First-principles data

Calculations on an O atom (bonded to 1 In, 1 Ga and 1 Zn; 2.62 Å from the defect) at an O vacancy holding two H (charge 0; as two H on metals; the missing O was bonded to 2 Ga and 1 Zn; nearest metals Ga at 1.9 Å, Zn at 1.9 Å, Ga at 2.2 Å, Ga at 2.8 Å and In at 3.6 Å) in amorphous In-Ga-Zn oxide (In:Ga:Zn = 2:1:1) with r²SCAN (remark: such values missed their lab check; a learned potential made the glass; includes a lasting rearrangement of the glass) yield a ¹⁷O QCC (C_Q) of 5.11 MHz and a quadrupolar asymmetry of 0.67.

With HSE06 on r²SCAN geometries, we obtain for an O atom (bonded to 2 In and 2 Ga; 3.58 Å from the defect) at interstitial H (charge -1; as a hydroxyl; nearest metals Ga at 2.4 Å, Zn at 2.8 Å, In at 2.9 Å, Ga at 3.0 Å and Ga at 3.2 Å) in amorphous InGaZnO4 of low density (5.24 g/cm³) (remark: such values missed their lab check; a learned potential made the glass; it may ionize in a larger cell; metals trap two of the electrons, and in HSE06 such forms are almost never as stable as charge +1; includes a lasting rearrangement of the glass) a ¹⁷O QCC (C_Q) of -1.94 MHz.

With HSE06 on r²SCAN geometries, we obtain for an O atom (bonded to 1 In and 3 Zn; 2.87 Å from the defect) at interstitial H (charge -1; as a hydroxyl; nearest metals In at 2.5 Å, Zn at 2.7 Å, Zn at 2.7 Å, Zn at 2.7 Å and Zn at 2.7 Å) in amorphous phase of In-Ga-Zn-O with 1:1:4 cation stoichiometry (remark: such values missed their lab check; a learned potential made the glass; metals trap two of the electrons, and in HSE06 such forms are almost never as stable as charge +1; includes a lasting rearrangement of the glass) a ¹⁷O QCC (C_Q) of -3.67 MHz.

Calculations on an O atom (bonded to 1 In, 1 Ga and 2 Zn; 3.79 Å from the defect) at an O vacancy holding one H (charge -1; as H on metal; the missing O was bonded to 2 In and 2 Zn; nearest metals Zn at 1.6 Å, In at 1.9 Å, Zn at 2.3 Å, In at 2.8 Å and Zn at 3.5 Å) in amorphous In-Ga-Zn oxide (In:Ga:Zn = 1:1:2) with LAK on r²SCAN geometries (remark: such values missed their lab check; a learned potential made the glass; metals trap two of the electrons, and in HSE06 such forms are almost never as stable as charge +1) yield a ¹⁷O QCC (C_Q) of 3.38 MHz.